Computed values

N12 gives niobium monoxide (NbO) (No. 221) (uniaxial strain ε = +1% along [111]) an average DOS within approximately ±0.2 eV of the Fermi level of 0.382 states/eV per atom, an energy difference ΔE with respect to the unstrained lattice of 1.098 meV per atom and a uniaxial stress (tension positive) of 3.078 GPa.
optB88-vdW predicts that Mg2HfO4 (C2/m) (-2.25% biaxial strain in the (100) plane, other dimensions held) has an energy difference ΔE with respect to the unstrained lattice of 13.31 meV per atom and an average in-plane normal stress (+ tensile, − compressive) of -8.123 GPa.
HSE06 hybrid DFT predicts that GaGe2Sb (I-42d) (at 4.5 GPa) has a calculated lowest direct bandgap of 0.777 eV.
DFT-LDA gives LaPtNiSi (lanthanum platinum nickel silicide) (No. 160) a formation energy per atom of -0.86 eV per atom.
vdW-DF-cx gives RbLiMgO<sub>2</sub> (rubidium lithium magnesium oxide) (No. 12) an electron effective mass of 0.39 m0.
r2SCAN+D3(BJ) gives 2H-tungsten diselenide (+6.75% [1-100]/[11-20] shear strain) a frequency of the lowest Γ-point optical mode (negative values denote imaginary frequencies) of 21.20 cm⁻¹.
r2SCAN meta-GGA predicts that AlIn3NP3 (Cm) (+3.6% shear strain between [100] and [010]) has an average nearest-neighbour interatomic distance of 2.255 Å, a shortest P–neighbor distance in the first coordination shell of 2.369 Å and a distance from phosphorus to the furthest atom in its first coordination sphere of 2.574 Å.
DFT-LDA gives CsNaZn<sub>2</sub>P<sub>2</sub> (cesium sodium zinc phosphide) (No. 99) a calculated lowest direct bandgap of 0.575 eV.
DFT (PBEsol) gives AlB<sub>4</sub>N<sub>5</sub> (No. 119) a B<sub>0</sub> of 335 GPa.
HSE06 hybrid DFT predicts that Hf2CO (P4/nmm) (remark: without LO-TO splitting) has a maximum zone-center phonon frequency (no LO-TO splitting) of 580 cm⁻¹.
MN12-SX gives cadmium cyanamide (CdCN<sub>2</sub>) (No. 166) (-1% isotropic strain within the (0001) plane) a calculated lowest direct bandgap of 3.359 eV.
DFT (PBEsol) gives rock-salt HfN (Fm-3m) (+5.4% shear strain between [001] and [110]) (remark: without LO-TO splitting) a maximum zone-center phonon frequency (no LO-TO splitting) of 513 cm⁻¹.